a free-standing (001) film of 6 cation layers cut from polar orthorhombic (Pca21) HfO2, polar axis c, 1×2 cell, with 2 × (OH⁻ added on the positive face and H⁺ added on the negative face), doped with 1 N for O and 1 F for O per 52 Å² cell, dopants in the outermost cation layer at the polarization's negative face by PBEsol on r2SCAN+rVV10 geometries (remark: the same calculation in r2SCAN+rVV10 missed its lab check) -> dopant segregation energy with respect to the film centre (negative if favourable) -1.612 eV per N
unsupported 6-cation-layer (001) slab cleaved from ferroelectric o-ZrO2 (Pca21), polar axis c, 1×2 cell, with 2 × (OH⁻ added on the positive face and H⁺ added on the negative face), doped with 2 N for O and 1 O vacancy per 53 Å² cell, dopants in the outermost cation layer at the polarization's negative face by LDA on r2SCAN+rVV10 geometries (remark: the same calculation in r2SCAN+rVV10 missed its lab check; the doped film is only metastable with the dopants in the middle) -> dopant segregation energy with respect to the film centre (negative if favourable) -1.058 eV per N